Simulation summary

r2SCAN run on a C dangling bond (backed by three Si, a C adatom on the hollow site) near the interface of SiO2 on the polar faces of 4H-SiC (model 3), 0.5 Å into the amorphous SiO2 from interface 1, the Si face, (0001), of 4H-SiC against SiO2, total charge 0, reaction: C• + H2 → C-H + H (remark: one path at one site in one model; the reactants have a lower arrangement; the products have a lower arrangement; only H's modes are counted; the same calculation in HSE06 missed its lab check) finished: vibrational zero-point term in the forward activation barrier for ¹H = -0.121 eV, ZPE correction to the forward barrier (D) = -0.086 eV, ZPE(transition state) − ZPE(final state) for hydrogen = -0.070 eV, zero-point contribution to the barrier of the back reaction with deuterium = -0.050 eV, ΔE_ZPE (reaction, H) = -0.051 eV, zero-point energy correction to the reaction energy, with deuterium = -0.036 eV
harmonic transition-state theory on optB88-vdW//rev-vdW-DF2 run on reaction Hf(CH3)(NH3)Cp2* → Hf(CH3)(NH2)Cp2* + H* on Hf/N-terminated HfN(100) (remark: the same calculation in rev-vdW-DF2 missed its lab check on barriers) finished: log₁₀ of the forward rate constant kf (s⁻¹) at 200 °C = 9.0, log₁₀ of the forward rate constant kf (s⁻¹) at 300 °C = 9.8, log₁₀ of the forward rate constant kf (s⁻¹) at 400 °C = 10.3, base-10 logarithm of the per-site reverse rate constant in s⁻¹ at 300 °C and unit coverages = -11.1
r2SCAN+rVV10//rev-vdW-DF2 run on CHCHC on O-precovered Ru(0001) (9.8 O/nm²), periodic surface cell of 1.02 square nanometres (remark: the same calculation in rev-vdW-DF2 missed its lab check on clean surfaces) finished: formation energy relative to CH4(g) and H2(g) = 4.08 eV, change in adsorption energy relative to the clean surface (positive = weaker binding) = 1.26 eV
ωB97M-V with measured sublimation enthalpies run on reaction WO2Cl2(g) + 1/2 CH3OH(g) → W(s) + 1/2 CO(g) + O2(g) + 2 HCl(g) (remark: this method missed its lab check) finished: heat of reaction at 298 K (ΔH) = 5.23 eV